[mBEEF] Mg3Y4Ga (P4/mmm), Ag substituting for Mg (next to 6 Mg and 8 Y), 1 in 12 (remark: doubtful: it includes the strain energy of another functional's geometry): ΔE_sub = -0.38 eV
[r2SCAN+D3(BJ)-ATM] HfZrSe3Te (P-3m1): density of states within about 0.4 eV of the Fermi energy = 0.184 states/eV per atom
[r2SCAN meta-GGA] Fe3Ga2, (10-11) film, about 8 Å thick, with Mo for the outermost Fe: total magnetic moment per atom = 1.15 μB/atom
[r2SCAN meta-GGA] Hf4RhIn (P4/mmm), (110) surface, 4.6 Å film: density of states within about 0.2 eV of the Fermi energy = 0.963 states/eV per atom
[HSE06 hybrid DFT] HfGeSiN4 (I2_12_12_1, orthorhombic), Al-on-Si substitution, 1 in 4: theoretical largest spacing between adjacent energy levels near the Fermi level = 3.686 eV, theoretical E_LUMO − E_HOMO = 0.000 eV
[SevenNet-l3i5 (machine-learned potential)] RuGdO4 (0 0 1) (P2_1/c, monoclinic), 7.2 Å film (remark: not the ground state): γ_surf = 0.88 J m⁻²
[HSE06 hybrid DFT] NbTi2HfN4 (P4mm, tetragonal), Sn-on-Ti substitution (site 1 of 2), 1 in 8 (remark: doubtful: it includes the strain energy of another functional's geometry): ΔE_sub = 6.95 eV
[vdW-DF3-opt2] AlNiMoTa (F-43m, cubic): theoretical E_g = 0.00 eV
[PET-OMAD-S (machine-learned potential)] Au2ScY2 (P4/mbm, tetragonal) (remark: without LO-TO splitting): highest phonon wavenumber at q = 0 (without LO–TO splitting) = 167 1/cm
[HSE06 hybrid DFT] PtTa, slab cut parallel to the (110) plane, about 9 Å thick ({11-22} on the underlying hexagonal axes), with Ni for the outermost Pt: theoretical E_g = 0.00 eV
[DFT-LDA] Co4Ir3 (11-20) (R-3m, rhombohedral), 6.6 Å film: max. atomic spin moment m_s = 1.834 Bohr magnetons
[r2SCAN meta-GGA] Pd5Au (C2/m), (010) surface, 8.3 Å film: γ_surf = 1.75 J m⁻²
[r2SCAN+rVV10] Ag3Cl5 (C2/m, monoclinic): density of states within about 0.4 eV of the Fermi energy = 0.380 states/eV per atom
[DFT (PBEsol)] InNi2CoSb (P-6m2, hexagonal) (remark: without LO-TO splitting): highest phonon wavenumber at q = 0 (without LO–TO splitting) = 306 1/cm
[HSE06 hybrid DFT] PdCsCl3 (Ibam, orthorhombic), Cu-on-Pd substitution, 1 in 8 (remark: doubtful): theoretical largest spacing between adjacent energy levels near the Fermi level = 2.831 eV
[DFT-LDA] H6NC2OCl (P2_1/m, monoclinic), As-on-C substitution (next to 3 H), 1 in 8: total spin magnetic moment of the cell = 1 Bohr magnetons, max. atomic spin moment m_s = 0.518 Bohr magnetons